- InCd2LiSe4 [I-42m], +3% (001) biaxial strain: TASK theoretical smallest valence-to-conduction band gap at the same k-point 2.422 eV